Computed values

DFT (PBEsol) gives a (112̄0) slab of SnSi₄C₃Ge₂ in P3m1, No. 156 (6.9 Å thick film) an electron work function of 4.34 eV.
DFT (PBE) predicts that Cd₃Hg₃S₃TeSe₂ in P31m, No. 157 has a maximum phonon frequency at Γ (simulation cell) of 244.1 cm⁻¹ and a ΔE_mix vs. P3m1 CdHgSSe and P3m1 CdHgSTe of -0.510 meV atom⁻¹.